- Cu substituting for Ru at the Σ5 (210)[001] symmetric tilt grain boundary in CsCl-type RuAl, substituting on the most open Ru site, one solute atom per 1.19 nm²: r²SCAN (remark: not checked against measurements) impurity segregation energy with respect to a substitutional lattice site in bulk RuAl (negative if bound) 0.05 eV